amorphous In-Ga-Zn oxide (In:Ga:Zn = 1:1:4), O atom (bonded to 1 Ga and 2 Zn; to 1 In, 1 Ga and 2 Zn without the defect; 2.81 Å from the defect) at interstitial H (charge -1; as a hydroxyl; nearest metals In at 2.4 Å, Zn at 2.5 Å, In at 2.6 Å, Zn at 2.6 Å and Ga at 3.5 Å) | LAK on r2SCAN geometries (remark: such values missed their lab check; a learned potential made the glass; it may ionize in a larger cell; metals trap two of the electrons, and in HSE06 such forms are almost never as stable as charge +1) | ¹⁷O C_Q 4.50 MHz